Simulation summary

| compound | space group | functional | remark | N(E) within ~0.4 eV of EF [states/eV per atom] |
|---|---|---|---|---|
| Bi₂Rh | C2/m | r²SCAN+D3(BJ)-ATM | doubtful | 0.684 |
| B3N2Sb | P-4m2 | SCAN | - | 0.176 |